Simulation summary

According to r2SCAN+rVV10, a surface N atom (bonded to 3 Al, and to C of the adsorbate; level with the adsorbate-free surface's top heavy atom) beside intact adsorbed HCOOH on clean AlN(10-10) (areal coverage of 1.08 per square nanometer) (remark: at best metastable, as a reacted form is lower) has a shortest bond length N-Al of 1.86 Å, a longest bond length N-Al of 1.92 Å and a bond length N-C (to the adsorbate) of 1.50 Å.